Calculated properties

At the DFT-LDA level, Sc2CoGa (Fm-3m) (remark: not the ground state) shows a DOS within ~0.2 eV of E_F of 0.643 states/eV per atom and a mean Fermi speed of 4.236 10⁵ m/s.

According to DFT (PBEsol), a (112̄0)-oriented Ba1 Hf1 P2 surface (No. 166) (5.8 Å thick film) has a DOS within ~0.2 eV of E_F of 0.542 states/eV per atom.